First-principles data

| Formula | Symmetry | System | Method | Result | experiment |
|---|---|---|---|---|---|
| La₆P₅ | C2/m, no. 12 | - | r2SCAN+rVV10 | mass density 5.04 g cm⁻³; E_compound − E_competing phases -10 meV atom⁻¹; cohesive energy Ec 5.58 eV/atom; D(EF) 0.42 per eV per atom | - |
| KZnInSe₃ | Cmcm, no. 63 | - | r2SCAN meta-GGA | mass density 4.74 g cm⁻³; E_compound − E_competing phases 58 meV atom⁻¹; cohesive energy Ec 3.02 eV/atom | - |
| Al₁₆Ti₇TaO₄₀ | Fmm2, no. 42 | - | r2SCAN meta-GGA | mass density 4.02 g cm⁻³; E_compound − E_competing phases 38 meV atom⁻¹; cohesive energy Ec 6.57 eV/atom; D(EF) 0.15 per eV per atom | - |
| Sr3ZnNb2O9 | P-3m1 | - | r2SCAN meta-GGA | mass density 5.62 g cm⁻³; E_compound − E_competing phases -6 meV atom⁻¹; cohesive energy Ec 6.00 eV/atom | density = 5.667 g/cm³ (1:2 ordered hexagonal perovskite, theoretical density from lattice parameters) |
| CeZnGe₂ | I4/mmm, no. 139 | - | r2SCAN meta-GGA | mass density 7.07 g cm⁻³; E_compound − E_competing phases 34 meV atom⁻¹; cohesive energy Ec 3.84 eV/atom; D(EF) 0.55 per eV per atom | - |
| NiAs-type BeSe | - | - | r2SCAN meta-GGA | mass density 4.92 g cm⁻³; E_compound − E_competing phases 565 meV atom⁻¹; cohesive energy Ec 3.54 eV/atom | BeSe (F-43m): cohesive energy = 725 kJ/mol, or 3.76 eV per atom (heats of formation); BeSe (sphalerite, F-43m): density = 4.315 g/cm³ |
| antiperovskite Mg₃AsN | Pm3̄m, no. 221 | - | r2SCAN+rVV10 | mass density 3.64 g cm⁻³; E_compound − E_competing phases -49 meV atom⁻¹; cohesive energy Ec 3.58 eV/atom | - |
| half-Heusler HfCoBi | F-43m | - | r2SCAN+rVV10 | mass density 12.93 g cm⁻³; E_compound − E_competing phases -55 meV atom⁻¹; cohesive energy Ec 5.08 eV/atom | - |
| ZrGeTe₃ | Pnma, no. 62 | - | r2SCAN meta-GGA | mass density 5.40 g cm⁻³; E_compound − E_competing phases 43 meV atom⁻¹; cohesive energy Ec 3.91 eV/atom | - |
| cubic pyrochlore Sc₂Ge₂O₇ | - | - | r2SCAN meta-GGA | mass density 5.19 g cm⁻³; E_compound − E_competing phases -10 meV atom⁻¹; cohesive energy Ec 5.99 eV/atom | - |
| NbV₄Ni₄P₄ | I4/m, no. 87 | - | r2SCAN meta-GGA | mass density 6.94 g cm⁻³; E_compound − E_competing phases 48 meV atom⁻¹; cohesive energy Ec 5.19 eV/atom; D(EF) 0.53 per eV per atom | - |
| NdPt₂Zn₉ | I4₁/amd, no. 141 | - | r2SCAN meta-GGA | mass density 9.80 g cm⁻³; E_compound − E_competing phases 0 meV atom⁻¹; D(EF) 0.44 per eV per atom | - |
| Ca₃₅WN₁₂Te₁₈ | P1, no. 1 | - | r2SCANh | mass density 4.09 g cm⁻³; E_compound − E_competing phases 76 meV atom⁻¹ | - |
| ZrVSi | I4/mmm, no. 139 | - | r2SCAN meta-GGA | mass density 5.73 g cm⁻³; E_compound − E_competing phases 13 meV atom⁻¹; cohesive energy Ec 5.81 eV/atom; D(EF) 0.42 per eV per atom | - |
| Nb₃Se₄ | P6₃/m, no. 176 | - | DFT (PBEsol) | mass density 6.66 g cm⁻³; E_compound − E_competing phases -47 meV atom⁻¹; D(EF) 0.48 per eV per atom | - |
| ordered Mg₀.₄Cd₀.₂Zn₀.₄S | I4̄m2, no. 119 | - | r2SCAN meta-GGA | mass density 3.44 g cm⁻³; E_compound − E_competing phases 25 meV atom⁻¹; cohesive energy Ec 3.41 eV/atom | - |
| Cu15Si4-type Li₁₅Ge₄ | - | - | r2SCAN meta-GGA | mass density 2.15 g cm⁻³; E_compound − E_competing phases -11 meV atom⁻¹; cohesive energy Ec 2.42 eV/atom; D(EF) 0.33 per eV per atom | - |
| LaTb₁₈Os₃₅Si₃₆ | C2, no. 5 | - | r2SCAN meta-GGA | mass density 11.64 g cm⁻³; E_compound − E_competing phases 46 meV atom⁻¹; D(EF) 0.50 per eV per atom | - |
| Sr₃Nb₂O₇ | I4/mmm, no. 139 | - | r2SCAN meta-GGA | mass density 5.55 g cm⁻³; E_compound − E_competing phases 12 meV atom⁻¹; cohesive energy Ec 6.23 eV/atom; D(EF) 0.21 per eV per atom | - |
| CrSi2-type NbGe₂ | - | treated as non-magnetic | r2SCAN meta-GGA | mass density 8.15 g cm⁻³; cohesive energy Ec 5.06 eV/atom; D(EF) 0.471 per eV per atom | NbGe2 (CrSi2 type, P6222): density = 8.295 g/cm³ (X-ray density) |
| Tb3GeSe2 | Immm | - | r2SCAN meta-GGA | mass density 7.92 g cm⁻³; E_compound − E_competing phases -24 meV atom⁻¹; D(EF) 0.27 per eV per atom | - |
| Cu2HgO4 | I41/a | - | r2SCAN meta-GGA | mass density 8.38 g cm⁻³; E_compound − E_competing phases 0 meV atom⁻¹; cohesive energy Ec 3.36 eV/atom | - |
| 3R-NbSe₂ | - | treated as non-magnetic | r2SCAN+rVV10 | mass density 6.25 g cm⁻³; cohesive energy Ec 5.05 eV/atom; D(EF) 0.915 per eV per atom | NbSe2 (hexagonal, P63/mmc): density = 6.3 g/cm³ (298 K) |
| Zr₅CrSb₂ | I4/mcm, no. 140 | - | r2SCAN meta-GGA | mass density 7.19 g cm⁻³; E_compound − E_competing phases 33 meV atom⁻¹; cohesive energy Ec 5.15 eV/atom; D(EF) 0.75 per eV per atom | - |
| Ti₄C₃Bi | R3̄m, no. 166 | - | r2SCAN meta-GGA | mass density 6.92 g cm⁻³; E_compound − E_competing phases 67 meV atom⁻¹; cohesive energy Ec 6.25 eV/atom; D(EF) 0.48 per eV per atom | - |
| Pt₇Cd | Fm3̄m, no. 225 | - | r2SCAN meta-GGA | mass density 19.65 g cm⁻³; E_compound − E_competing phases -15 meV atom⁻¹; cohesive energy Ec 5.25 eV/atom; D(EF) 1.22 per eV per atom | - |
| TcAlGe | I4mm, no. 107 | - | r2SCAN meta-GGA | mass density 7.75 g cm⁻³; E_compound − E_competing phases -91 meV atom⁻¹; cohesive energy Ec 5.04 eV/atom | - |
| Ca2CuAg | Amm2 | - | r2SCAN meta-GGA | mass density 4.13 g cm⁻³; E_compound − E_competing phases 20 meV atom⁻¹; cohesive energy Ec 2.92 eV/atom; D(EF) 0.56 per eV per atom | - |
| InSbS₃ | Pnma, no. 62 | - | r2SCAN+rVV10 | mass density 4.67 g cm⁻³; E_compound − E_competing phases -11 meV atom⁻¹; cohesive energy Ec 3.49 eV/atom | - |
| Ba₈Bi₅S | I4̄, no. 82 | - | r2SCAN meta-GGA | mass density 6.16 g cm⁻³; E_compound − E_competing phases 36 meV atom⁻¹; cohesive energy Ec 3.51 eV/atom; D(EF) 0.63 per eV per atom | - |
| Sr₂InN | Cmcm, no. 63 | - | r2SCAN meta-GGA | mass density 4.83 g cm⁻³; E_compound − E_competing phases 18 meV atom⁻¹; cohesive energy Ec 3.34 eV/atom; D(EF) 0.36 per eV per atom | - |
| Cu₂CdSiS₄ | Pmn2₁, no. 31 | - | r2SCAN+rVV10 | mass density 4.35 g cm⁻³; E_compound − E_competing phases -16 meV atom⁻¹; cohesive energy Ec 3.98 eV/atom | density = 4.27 g/cm³ (orthorhombic, X-ray density) |